{"compound": "trigonal SrTaSbO6", "space_group": "P312", "method": "DFT-PBE", "magnetic moment [Bohr magnetons per atom]": 0.00}
{"compound": "orthorhombic CaY2Pd", "space_group": "Cmcm", "method": "DFT (r2SCAN)", "magnetic moment [Bohr magnetons per atom]": 0.33}
{"compound": "rhombohedral Tl2SrXeS2", "space_group": "R-3m", "method": "r2SCAN+rVV10", "magnetic moment [Bohr magnetons per atom]": 0.00}
{"compound": "cubic ThPt", "space_group": "Pm-3m", "method": "DFT-PBE", "magnetic moment [Bohr magnetons per atom]": 0.00}
{"compound": "hexagonal TmNi4B", "space_group": "P6/mmm", "method": "DFT (r2SCAN)", "remark": "4f moments left out", "magnetic moment [Bohr magnetons per atom]": 0.00, "measured": "TmNi4B (phase not stated): saturation moment per atom = 0.75 μB (1.5 K, at 9 T)"}
{"compound": "Rh(AsF6)F2", "space_group": "P-1", "method": "r2SCAN+rVV10", "magnetic moment [Bohr magnetons per atom]": 0.00}
{"compound": "tetragonal ScNi4Ga2", "space_group": "P42/mnm", "method": "DFT-PBE", "magnetic moment [Bohr magnetons per atom]": 0.00}
{"compound": "fluorite-type PtAl2", "space_group": "Fm-3m", "method": "DFT (r2SCAN)", "magnetic moment [Bohr magnetons per atom]": 0.00}
{"compound": "Ni6Sn2GeSi", "space_group": "P-6m2", "method": "DFT (r2SCAN)", "magnetic moment [Bohr magnetons per atom]": 0.00}
{"compound": "Ca3OsC", "space_group": "Pmmm", "method": "r2SCAN+rVV10", "magnetic moment [Bohr magnetons per atom]": 0.00}
{"compound": "rhombohedral SnBO3", "space_group": "R-3", "method": "DFT (r2SCAN)", "magnetic moment [Bohr magnetons per atom]": 0.00}
{"compound": "PdH", "space_group": "Fm-3m", "method": "DFT (r2SCAN)", "magnetic moment [Bohr magnetons per atom]": 0.00}
{"compound": "rhombohedral MgHfN2", "space_group": "R-3m", "method": "r2SCAN+rVV10", "magnetic moment [Bohr magnetons per atom]": 0.00}
{"compound": "orthorhombic RbSiN2H", "space_group": "Cmce", "method": "r2SCAN+rVV10", "magnetic moment [Bohr magnetons per atom]": 0.00}
{"compound": "cubic antiperovskite Mg3AsN", "method": "DFT (r2SCAN)", "magnetic moment [Bohr magnetons per atom]": 0.00}
{"compound": "tetragonal BaPbP", "space_group": "P4/nmm", "method": "DFT (r2SCAN)", "magnetic moment [Bohr magnetons per atom]": 0.00}
{"compound": "LaThAl4", "space_group": "P6/mmm", "method": "DFT (r2SCAN)", "magnetic moment [Bohr magnetons per atom]": 0.00}
{"compound": "Mo2AlB2", "space_group": "P4/mbm", "method": "DFT-PBEsol", "magnetic moment [Bohr magnetons per atom]": 0.00}
{"compound": "Ca6MoH12", "space_group": "R-3", "method": "r2SCAN+rVV10", "magnetic moment [Bohr magnetons per atom]": 0.00}
{"compound": "orthorhombic CaHfO3", "space_group": "Pnma", "method": "r2SCAN+rVV10", "magnetic moment [Bohr magnetons per atom]": 0.00}
{"compound": "B19 MgCd", "method": "DFT (r2SCAN)", "magnetic moment [Bohr magnetons per atom]": 0.00}
{"compound": "Y2MgSe4", "space_group": "Fd-3m", "method": "r2SCAN+rVV10", "magnetic moment [Bohr magnetons per atom]": 0.00}
{"compound": "tetragonal ThSiTe", "space_group": "I4/mmm", "method": "r2SCAN+rVV10", "magnetic moment [Bohr magnetons per atom]": 0.00}
{"compound": "orthorhombic Ac2AuSi", "space_group": "Amm2", "method": "DFT (r2SCAN)", "magnetic moment [Bohr magnetons per atom]": 0.00}